| Compound | System | Method | Remark | Closest-contact distance between adsorbate Cl and surface Cu atoms not bonded to each other [Å] | Largest change in silicon-chlorine bond length on adsorption [Å] | Largest change in silicon-hydrogen bond length on adsorption [Å] |
|---|---|---|---|---|---|---|
| SiHCl<sub>3</sub>(ads) on clean Cu(111) | associative (non-dissociative) adsorption at 1.14 nm⁻² | r2SCAN+rVV10 | at best metastable, as a reacted form is lower in r2SCAN+rVV10 | 3.17 | 0.003 | 0.001 |